| formula | system | method | remark | quadrupole coupling C_Q of ¹⁷O [MHz] |
|---|---|---|---|---|
| amorphous InGaZnO4 of low density (4.75 g/cm³) | O atom (bonded to 2 In and 1 Ga; 3.55 Å from the defect) at interstitial H (charge -1; as a hydroxyl; nearest metals Ga at 2.3 Å, Zn at 2.5 Å, Ga at 2.7 Å, Ga at 2.8 Å and Zn at 3.0 Å) | HSE06 on r2SCAN geometries | such values missed their lab check; a learned potential made the glass; it may ionize in a larger cell; metals trap two of the electrons, and in HSE06 such forms are almost never as stable as charge +1; includes a lasting rearrangement of the glass | 5.50 |